First-principles data

## gaseous CoCp(CO)⁺, quartet, cation of: carbonyl(cyclopentadienyl)cobalt
ωB97X-D3(BJ) results
remark: a ground state's spin is unsure
length of the shortest bond between central Co and ligand C: 2.010 Å
longest center-to-ligand Co–C distance: 2.240 Å
C–Co–Cp(centroid) angle: 139 degrees

## rutile SnO2 (P42/mnm), Rh on Sn's site
r2SCAN results
shortest Rh–O bond length, q = +1: 1.96 Å
Rh off-site displacement, q = +1: 0.00 Å
shortest Rh–O bond length, q = 0: 1.98 Å
Rh off-site displacement, q = 0: 0.00 Å
shortest Rh–O bond length, q = -1: 2.04 Å
Rh off-site displacement, q = -1: 0.00 Å

## gas-phase reaction CrH2⁻ → CrH + H⁻
ωB97M-V//ωB97X-D3(BJ) results
remark: not checked against measurements
dissociation energy at 0 K: 2.67 eV

## adsorbate-free W(110), S atom (bonded to 3 W of the surface) of reacted thiophene (split into C4H4 (on W) and S (on W)), coverage 0.88 per nm²
r²SCAN on r²SCAN+rVV10 geometries results
remark: other products may be lower
net Bader charge of the sulfur atom in the ground state: -0.85 e
QTAIM charge of S in the presence of the core hole, including the hole's charge: -0.65 e
number of electrons gained by the adsorbate on core-hole formation from Bader analysis, which overestimates the charge transfer: 0.83

## m-HfO2(001) with 7.6 bridging OH nm⁻², after Cl substitution of 1.9 OH nm⁻², reaction OH(surface) + 1/2 Cl2(g) → Cl(surface) + 1/2 O2(g) + 1/2 H2(g), 1.05 nm² cell
rev-vdW-DF2//r²SCAN+rVV10 results
remark: not checked against measurements
average reaction energy from zero to this coverage: 1.54 eV

## the reaction Cu(acac)2* → Cu(CH3C(O)CHC(CH2)O)(acac)* + H* on Al-terminated θ-CuAl2(001) precovered with 5.5 CH3 per nm², 1.83 nm² cell, acac: acetylacetonate
harmonic transition-state theory on rev-vdW-DF2 results
remark: this method missed its lab check on clean surfaces' barriers; the surface itself rearranges; the layer rearranges into a higher form than its reference, and a lower one may exist; may be too fast, as any rise to the separated fragments isn't counted
log10 of the reactive sticking coefficient at 300 °C, neglecting site blocking by the layer: 0.0

## the reaction CCCCC* → CCCC* + C* on Mo(110)
optB88-vdW//rev-vdW-DF2 results
remark: not checked against measurements
energy change of the surface reaction, each species adsorbed on its own: -0.70 eV

## bare TiN(100) surface, ordered monolayer of the thiol C12H10S (R-SH → RS* + ½ H2, R = biphenyl-4-yl), 3.2 molecules per nm², 2 per cell
r²SCAN+rVV10 on rev-vdW-DF2 geometries results
remark: not checked against measurements
monolayer formation energy per molecule from the uncoated substrate and the vapor (negative values favorable): -2.26 eV
WF of the uncoated surface: 2.79 eV

## gaseous MoCp2Me, name: bis(cyclopentadienyl)(methyl)molybdenum
ωB97M-V//ωB97X-D3(BJ) results
remark: a ground state's spin is unsure
cation energy change on optimisation from the neutral molecule's geometry: -0.14 eV

## BH2F/Rh(211)
RPBE//rev-vdW-DF2 results
remark: the same calculation in rev-vdW-DF2 missed its lab check on binding energies; some starts fell apart, so it may be short-lived
ΔG_ads (harmonic approximation, 200 °C, 10 Pa): -0.44 eV
ΔG_ads (harmonic approximation, 300 °C, 10 Pa): -0.19 eV
ΔG_ads (harmonic approximation, 400 °C, 10 Pa): 0.04 eV

## ZrSiO4 in the amorphous state, reaction Zr-O + H2O → Zr-OH + H-O of one molecule with one Zr-O bond, at one 2.23 Å bond picked as typical, with the attacked Zr bonded to 7 O, and the leaving O to 4 Zr at angles of 97°, 109° and 140° to the bond
transition-state theory on r²SCAN+rVV10 results
remark: not checked against measurements; a learned potential made the glass; other bonds change too; the search is unsure in glasses with a metal; rough, as the saddle's unstable mode wasn't resolved; the attacked bond doesn't fully break; no tunnelling or back reaction
log10 of the number of reactions per bond per second at 400 °C when equilibrated with the gas at 1 bar: -3.4
log10 of the number of reactions per bond per second at 900 °C when equilibrated with the gas at 1 bar: -0.1

## Ruddlesden-Popper Sr3Ti2O7 with 2 Ti replaced by Hf per 2 formula units, lowest arrangement found, stress-free, space group Cc, the ideal Ruddlesden-Popper cell's axes a ≤ b, single domain at 0 K and fixed strain
r²SCAN+rVV10 with PBEsol's Born charges and ε∞ results
remark: this method missed its lab check; seems to include a switch that may be irreversible; the cell is polar, so this may be a frozen ferroelectric's response
ΔD/(ε0 ΔE) along b between E = ±1 MV/cm: 126
induced polarization along b at 1 MV/cm (stiffer sense): 4.85 μC/cm2
energy-storage density W at E = 1 MV/cm (E ∥ b, stiffer polarity): 2.23 J/cm³
b-axis polarization induced by a 1 MV/cm field of the softer polarity: 17.28 μC/cm2
stored energy density U under an electric field of 1 MV/cm in the more polarizable sense along b: 3.89 J/cm³

## gaseous WO2F2, name: difluorodioxotungsten
ωB97M-V without VV10//ωB97X-D3(BJ) results
μ: 1.63 D

## single gas-phase pair of neutral Ti and Cd atoms, lowest electronic state found, spin-unrestricted
scalar-relativistic Hartree-Fock results
remark: unlike r2SCAN's
difference between the numbers of majority- and minority-spin electrons at 0.35 Å: 2
difference between the numbers of majority- and minority-spin electrons at 2.6 Å: 2

## WO3 (tungstia) (P2_1/c), In_{W} defect
r2SCAN results
remark: this charge state isn't settled
local magnetic moment on the In atom in charge state 0, within its PAW sphere: -0.01 μ_B

## SiI3OCH(CH3)2(ads) → SiI2OCH(CH3)2(ads) + I(ads) on Si-terminated C54-phase TiSi2(111)
optB88-vdW//rev-vdW-DF2 results
remark: the same calculation in rev-vdW-DF2 missed its lab check
ETS − EIS, with the adsorbed reactant as initial state: 0.25 eV
transition-state energy relative to the gas-phase reactant: -0.72 eV